Tl2HgSnSe4 [I-42m]
functional: r2SCAN+rVV10
volume: 27.9 Å³ per atom